Computed values

HSE06 on r2SCAN geometries run on amorphous InGaZnO4 (cooled at 270 K/ps), In atom (bonded to 5 O at 2.09 to 2.20 Å), defect-free, quenched sample 6 (remark: such values missed their lab check, which had only other elements; a learned potential made the glass) finished: quadrupole coupling C_Q of ¹¹⁵In = 183 MHz